Calculated properties

* tin tungstate (SnWO₄) (#52): a calculation of effective masses (r2SCAN on HSE06's structure, without spin-orbit coupling) splitting between the spin-up and spin-down conduction band minima 0.00 eV, vertical energy gap from the conduction band edge to the next band up 0.05 eV, smallest separation ΔE_min to the next band for near-edge hole states 0.00 eV, hole effective mass in the lightest direction 2.48 m0, largest principal effective mass of holes 4.71 m0, absolute VBM offset between spin channels 0.00 eV
* InTe₂ (#63): r2SCAN heat of formation -0.29 eV per atom